Simulation summary

| Compound | Space group | Case | Theory | Remark | Surface formation energy [J/m^2] |
|---|---|---|---|---|---|
| ErCuAl (10-10) surface | P-62m | film 6.0 angstroms in thickness | SevenNet-0 (machine-learned potential) | - | 1.24 |
| LiBaGaP2 | C2/m | (001) surface, 8.3 Å film | GAM | doubtful: it includes the strain energy of another functional's geometry | 0.43 |
| RuCoNiAl | I-4m2 | (100) surface, 5.4 Å film | r2SCAN meta-GGA | doubtful: it includes the strain energy of another functional's geometry | 2.33 |
| TaPd2Cu (100) surface | I4/mmm | film 5.8 angstroms in thickness | r2SCAN+SOC | - | 2.37 |